First-principles data

We ran DFT (PBEsol) on neutral antisite Co on the Sn sublattice (CoSn) in tetragonal La<sub>5</sub>CoSn (No. 123) (28-atom cell, from the pure elements) and found that its defect formation enthalpy ΔH<sub>f</sub> is 3.5 eV.